Computed values

## unsupported (101) nanosheet comprising 6 cationic layers of t-HfO2 (P42/nmc), 3.6 × 3.6 × 5.2 Å cell setting, adsorbate-free, 2 Hf-site In dopant(s) and 1 vacant O site(s) per 45 Å² cell, dopants at mid-thickness
r2SCAN+rVV10 results
remark: not checked against measurements; the doped film is only metastable
solution energy (taking up bixbyite In2O3 and giving off monoclinic HfO2): 0.953 eV per In
absolute difference in vacuum-level step between the doped and undoped films: 0.67 eV